Calculated properties

In(acac)3 adsorbed on bare wurtzite ZnO(10-10), molecularly adsorbed at 0.54 per nm²; r2SCAN+rVV10 (remark: partly dissociated, with a bond stretched by over 18%); minimum In-O distance between adsorbate In and surface O 2.14 Å; minimum O-Zn distance between adsorbate O and surface Zn 2.00 Å; largest In-O bond length change upon adsorption 1.854 Å; largest C-O bond length change upon adsorption 0.041 Å; largest change in C–C bond distance upon adsorption -0.023 Å